Computed values

With DFT-PBEsol, we obtain for tetragonal intermetallic AgCuIn₄ (#123) a density of states within about 0.4 eV of the Fermi energy of 0.352 states/eV per atom. With HSEsol, we obtain for a substitutional phosphorus impurity at the boron site (site 1 of 3) in tetragonal YB₄ (yttrium tetraboride) (#127) (1 in every 32 substituted) a density of states within about 0.4 eV of the Fermi energy of 0.107 states/eV per atom. With DFT-HSE06, we obtain for trigonal intermetallic SrCaAu₂Sn₂ (#164) (remark: doubtful) a density of states within about 0.4 eV of the Fermi energy of 0.293 states/eV per atom. With DFT (LDA), we obtain for a neutral As interstitial in Sc3CAs (Cmcm) (30-atom cell) a density of states within about 0.4 eV of the Fermi energy of 0.682 states/eV per atom. Calculations on a neutral rhodium-on-palladium antisite in cubic intermetallic RhPd₃ (#221) (32 atoms per supercell) with DFT-PBEsol yield a density of states within about 0.4 eV of the Fermi energy of 1.648 states/eV per atom. Calculations on W substituting for Ca in CaTi3Bi4 (Fmmm) (1 in 4) with DFT-HSE06 yield a density of states within about 0.4 eV of the Fermi energy of 0.354 states/eV per atom. With DFT-r2SCAN, we obtain for a substitutional aluminum impurity at the zinc site in hexagonal intermetallic Sc₃Cu₂Zn₃ (#189) (1 in every 9 substituted) a density of states within about 0.4 eV of the Fermi energy of 0.725 states/eV per atom. Calculations on tetragonal Mg₇CuO₈ (magnesium copper oxide) (#123) with DFT-PBEsol (remark: doubtful: a missing or small moment may come from starting with too little spin, or none) yield a density of states within about 0.4 eV of the Fermi energy of 0.143 states/eV per atom. Calculations on a neutral Ga interstitial in Hf2GaN (P63/mmc) (32-atom cell) with r²SCAN-L yield a density of states within about 0.4 eV of the Fermi energy of 0.325 states/eV per atom. With DFT-r2SCAN, we obtain for a substitutional antimony impurity at the platinum site in Cu3Au-type MnPt₃ (1 in every 24 substituted) a density of states within about 0.4 eV of the Fermi energy of 0.566 states/eV per atom, a spin polarization near the Fermi level of 17.22 % and a maximum local spin moment of 4.163 μ_B. With DFT-HSE06, we obtain for Hf6Ir5Rh (P-1) a density of states within about 0.4 eV of the Fermi energy of 0.354 states/eV per atom. With HISS, we obtain for hexagonal Hf₃Zr₃CoSb₂ (hafnium zirconium cobalt antimonide) (#189) a density of states within about 0.4 eV of the Fermi energy of 0.476 states/eV per atom.